orthorhombic In2S2Se (No. 71) by PET-MAD-S 1.6 (machine-learned potential) => E_f -0.68 eV per atom
ZrAgAu4 (F-43m) by DFT (PBEsol) => electronic DOS in a window of about ±0.2 eV centered on the Fermi energy 0.578 states/eV per atom, VRH shear modulus G 47.22 GPa, Young's modulus (Voigt–Reuss–Hill average) 128.9 GPa, elastic constant C11 202.5 GPa, elastic constant C12 137.6 GPa, elastic constant C44 60.70 GPa
cubic V6AgNi (No. 200) by PET-OMat-S (machine-learned potential) => longitudinal wave velocity of the polycrystalline aggregate 6.089 km/s, isotropic aggregate VS 3.136 km/s, Debye temperature from elastic constants 438.1 K
orthorhombic Sr2PbGeO4 (No. 25) by r2SCAN meta-GGA => static dielectric constant 8.2
rhombohedral TaSe2 (No. 166), shear strain of +1.12% between the [1-100] and [11-20] directions by rVV10 => softest optical mode frequency at q = 0 (negative if unstable) 134.9 cm^-1
orthorhombic Mg2TeSe (No. 26) by r2SCAN meta-GGA => volume per atom 29.8 A^3/atom
Hg5SeTe4 (I-4) by Stillinger-Weber (force field) => K0 44 GPa
cubic ZnO2, +3% (001) biaxial strain by HSE06+BSE => binding energy E_bind of the lowest momentum-direct exciton 0.969 eV, lowest bright exciton energy 3.481 eV, n(589 nm) with excitonic effects 1.917